First-principles data

With PBEsol, we obtain for the (100) surface of BaCaSb in P4/nmm (4.9 Å film) a surface energy of 0.43 J/m².
With LDA, we obtain for a (001)-oriented surface of Ni3Ge4 in C2/m (film 4.7 angstroms in thickness) (remark: doubtful: it includes the strain energy of another functional's geometry) a surface energy of 1.42 J/m².
With PBEsol, we obtain for the (100) surface of ZrGaSe in P4/nmm (9.1 Å film) a surface energy of 1.53 J/m².
With PBEsol, we obtain for a (110)-oriented surface of Ti4NbRu5 in P4/mmm (film 6.5 angstroms in thickness) a surface energy of 2.75 J/m².
With r²SCAN+SOC, we obtain for the (100) surface of BaIr2GaSn in P4/nmm (4.4 Å film) (remark: doubtful: it includes the strain energy of another functional's geometry) a surface energy of 0.78 J/m².
With SOGGA, we obtain for a (11-20)-oriented surface of Cu7Al in R-3m (film 6.4 angstroms in thickness) (remark: doubtful: it includes the strain energy of another functional's geometry) a surface energy of 1.78 J/m².
With HSE06, we obtain for a (11-20)-oriented surface of TlCdAsBr6 in P312 (film 3.5 angstroms in thickness) a surface energy of 0.09 J/m².
Calculations on a (100)-oriented surface of V5Pd in C2/m (film 13.3 angstroms in thickness) with WC (remark: doubtful: it includes the strain energy of another functional's geometry) yield a surface energy of 3.33 J/m².
Calculations on the (100) surface of InGa2N2As in Imm2 (6.9 Å film) with PBEsol yield a surface energy of 0.69 J/m².
Calculations on a (11-20)-oriented surface of CsHgTlCl6 in P312 (film 3.4 angstroms in thickness) with HSE06 yield a surface energy of 0.04 J/m².
Calculations on a (10-10)-oriented surface of Y6Ga2Al in P-62m (film 13.5 angstroms in thickness) with HSE06 (remark: doubtful: it includes the strain energy of another functional's geometry) yield a surface energy of 0.95 J/m².
Calculations on a (010)-oriented surface of Co4Al5Si in C2/m (film 7.9 angstroms in thickness) with r²SCAN-L (remark: doubtful: it includes the strain energy of another functional's geometry) yield a surface energy of 1.82 J/m².
Calculations on a (101)-oriented surface of ordered Ba0.8Ca0.2F2 in I4/m (film 10.2 angstroms in thickness) with r2SCAN yield a surface energy of 0.59 J/m².
Calculations on a (110)-oriented surface of AgIn5 in P4/mmm (film 4.6 angstroms in thickness) with r2SCAN yield a surface energy of 0.53 J/m².
Calculations on a (010)-oriented surface of Y3Si in Pnma (film 4.5 angstroms in thickness) with PBEsol yield a surface energy of 1.25 J/m².
With r2SCAN, we obtain for a (010)-oriented surface of CuSn2As3 in Cc (film 12.4 angstroms in thickness) a surface energy of 0.65 J/m².
With r2SCAN, we obtain for a (100)-oriented surface of GaAl2BN4 in I-4 (film 4.2 angstroms in thickness) a surface energy of 2.12 J/m².
Calculations on the (100) surface of Ti8ZnSb2 in C2/m (13.5 Å film) with r2SCAN yield a surface energy of 1.35 J/m².
With r²SCAN+SOC, we obtain for the (100) surface of Ta3NbV in C2/m (19.8 Å film) (remark: doubtful: it includes the strain energy of another functional's geometry) a surface energy of 2.76 J/m².
With HSE03, we obtain for the (111) surface of Pt3O4 in Pm-3n (6.4 Å film) (remark: doubtful: it includes the strain energy of another functional's geometry) a surface energy of 1.73 J/m².
Calculations on a (100)-oriented surface of Cd4AsSe2I in I-42m (film 6.2 angstroms in thickness) with LDA (remark: doubtful: it includes the strain energy of another functional's geometry) yield a surface energy of 0.43 J/m².
With HSE06, we obtain for a (100)-oriented surface of AcZnPO in P4/nmm (film 10.2 angstroms in thickness) a surface energy of 0.90 J/m².
With GAM, we obtain for a (010)-oriented surface of V3W3Cr2 in Immm (film 10.7 angstroms in thickness) (remark: doubtful: it includes the strain energy of another functional's geometry) a surface energy of 3.65 J/m².
Calculations on the (110) surface of Rb2LiAlH6 in Fm-3m (5.6 Å film) with HSE06 yield a surface energy of 0.32 J/m².
Calculations on a (010)-oriented surface of FeBi2SnO6 in P2_1/c (film 6.0 angstroms in thickness) with HSE06 yield a surface energy of 0.60 J/m².
With HSE06, we obtain for a (010)-oriented surface of IrRhAl4 in C2/m (film 7.1 angstroms in thickness) (remark: doubtful: it includes the strain energy of another functional's geometry) a surface energy of 2.32 J/m².
With r2SCAN, we obtain for a (110)-oriented surface of Ca5Au4Ge in P4/mmm (film 10.0 angstroms in thickness) a surface energy of 0.70 J/m².
Calculations on a (010)-oriented surface of FeCo5Ni12 in Cmmm (film 10.5 angstroms in thickness) with r2SCAN yield a surface energy of 2.48 J/m².
Calculations on a (110)-oriented surface of Sr2AgZn in P4/mmm (film 5.4 angstroms in thickness) with SevenNet-l3i5 (machine-learned potential) yield a surface energy of 0.25 J/m².
Calculations on a (001)-oriented surface of NbPt8 in I4/mmm (film 3.9 angstroms in thickness) with r2SCAN yield a surface energy of 2.23 J/m².
Calculations on the (101) surface of Ti4GeSi in P4/mcc (3.9 Å film) with r²SCAN+SOC (remark: doubtful: it includes the strain energy of another functional's geometry) yield a surface energy of 2.07 J/m².
Calculations on a (11-20)-oriented surface of Ni2SnSb in P-6m2 (film 5.9 angstroms in thickness) with PBEsol yield a surface energy of 1.34 J/m².